Computed values

At the DFT (r2SCAN) level, the recoil ejection of F from the surface of fluorinated bixbyite In2O3(111), with 3.4 bridging F per nm² (kick 50° from the outward normal at a random open azimuth to the F atom, which has 2 F-In bonds to the surface and is outermost, 1.78 nm² cell at 0 K) (remark: on a coarse k-mesh that may miss the band edges) shows a computed band gap Eg of the slab prior to recoil of 1.75 eV.
According to DFT (r2SCAN), the recoil ejection of HfF3 from the surface of rearranged form of fluorinated monoclinic HfO2(-111), with F, then modified (O replaced by 2 F: 0.8 per nm²) (kick along the outward normal to the group HfF3 as a whole, which has 3 Hf-F bonds to the surface and whose Hf lies 1.07 Å below the highest atom, 1.31 nm² cell at 0 K) (remark: on a coarse k-mesh that may miss the band edges) has a computed band gap Eg of the slab prior to recoil of 5.00 eV.